Computed values

GdMoO₄ in I4₁/amd / r2SCAN+U / dNN(Mo–O): 1.83 Å / dNN(Gd–O): 2.33 Å
Sc6SbS4 in Cmcm / r²SCAN / dNN(Sc–S): 2.49 Å / dNN(Sc–Sb): 2.89 Å
BaNiS₂ in P4/nmm / r²SCAN / dNN(Ni–S): 2.30 Å / dNN(Ba–S): 3.14 Å
HfMo₂O₈ in P-3m1 / r2SCAN+rVV10 / dNN(Mo–O): 1.70 Å / dNN(Hf–O): 2.06 Å
SrGaPO in P6₃mc / r²SCAN / dNN(Ga–O): 1.86 Å / dNN(Ga–P): 2.41 Å / dNN(Sr–O): 2.41 Å
BaCu₂As₂ in I4/mmm / r²SCAN / dNN(Cu–As): 2.45 Å / dNN(Ba–As): 3.41 Å
ZnTeO4 in P2/c / r²SCAN / dNN(Te–O): 1.85 Å / dNN(Zn–O): 2.00 Å
Na3MgHP2O8 in P-1 / r²SCAN / dNN(H–O): 1.20 Å / dNN(P–O): 1.52 Å / dNN(Mg–O): 2.03 Å / dNN(Na–O): 2.29 Å
Mg₂CdZnO₄ in I-42m / r²SCAN / dNN(Mg–O): 1.98 Å / dNN(Zn–O): 1.98 Å / dNN(Cd–O): 2.19 Å
LaAlO₃ in Imma / r²SCAN / dNN(Al–O): 1.90 Å / dNN(La–O): 2.50 Å
AgInGeSe₄ in I-4 / r2SCAN+rVV10 / dNN(Ge–Se): 2.37 Å / dNN(In–Se): 2.61 Å / dNN(Ag–Se): 2.65 Å
ZnFeSnO4 in Imma / r2SCAN+U / dNN(Zn–O): 1.98 Å / dNN(Sn–O): 2.04 Å / dNN(Fe–O): 2.12 Å
CaY₂Te₄ in P2/m / r2SCAN+rVV10 / dNN(Y–Te): 3.03 Å / dNN(Ca–Te): 3.11 Å
ZrTe₄ in P4/mcc / r2SCAN+rVV10 / nearest-neighbour spacing d(Te–Te): 2.87 Å / dNN(Zr–Te): 3.00 Å
Th₂O(PO₄)₂ in Cmce / r²SCAN / dNN(P–O): 1.52 Å / dNN(Th–O): 2.14 Å
FeTi₃S₆ in P-31c / r²SCAN / dNN(Ti–S): 2.42 Å / dNN(Fe–S): 2.47 Å
Cu₂HgGeTeS₃ in Cm / r²SCAN / dNN(Ge–S): 2.27 Å / dNN(Cu–S): 2.29 Å / dNN(Ge–Te): 2.57 Å / dNN(Hg–S): 2.57 Å
AgMg2GaSe4 in I-42m / r2SCAN+rVV10 / dNN(Ga–Se): 2.41 Å / dNN(Mg–Se): 2.56 Å / dNN(Ag–Se): 2.66 Å
Sb₄Se₃ in R-3m / r2SCAN+rVV10 / dNN(Sb–Se): 2.80 Å / nearest-neighbour spacing d(Sb–Sb): 2.86 Å
Li₆CoCl₈ in Fm-3m / r2SCAN+U / dNN(Co–Cl): 2.46 Å / dNN(Li–Cl): 2.56 Å
Y₆NiBr₁₀ in P-1 / r2SCAN+rVV10 / dNN(Y–Ni): 2.60 Å / dNN(Y–Br): 2.80 Å
Ba₂La₂Mn₄O₁₁ in Cmmm / r2SCAN+U / dNN(Mn–O): 1.89 Å / dNN(La–O): 2.57 Å / dNN(Ba–O): 2.82 Å
cryolite-type Na₃VF₆ / r2SCAN+U / dNN(V–F): 1.94 Å / dNN(Na–F): 2.21 Å
Nd₃ReO₇ in Cmcm / r²SCAN / dNN(Re–O): 1.96 Å / dNN(Nd–O): 2.29 Å
NiS₂F₂ in P-1 / r2SCAN+rVV10 / nearest-neighbour spacing d(S–S): 1.91 Å / dNN(Ni–F): 1.95 Å
CoInTeO6 in P312 / r2SCAN+U / dNN(Co–O): 1.90 Å / dNN(Te–O): 1.93 Å / dNN(In–O): 2.19 Å
CuZn2GaTe4 in I-42m / r2SCAN+rVV10 / dNN(Cu–Te): 2.56 Å / dNN(Ga–Te): 2.63 Å / dNN(Zn–Te): 2.63 Å
Ag₂VF₆ in P4₂/mnm / r2SCAN+U / dNN(V–F): 1.81 Å / dNN(Ag–F): 2.36 Å
Bi₂Se₃ in P2₁/m / r2SCAN+rVV10 / dNN(Bi–Se): 2.80 Å
BaGa₂O₄ in P6₃22 / r²SCAN / dNN(Ga–O): 1.82 Å / dNN(Ba–O): 2.88 Å
Ba₂ZrSe₂S₂ in I4/mmm / r2SCAN+rVV10 / dNN(Zr–S): 2.49 Å / dNN(Zr–Se): 2.71 Å / dNN(Ba–Se): 3.21 Å
YNiP in P6₃/mmc / r²SCAN / dNN(Ni–P): 2.24 Å / dNN(Y–Ni): 2.93 Å / dNN(Y–P): 2.95 Å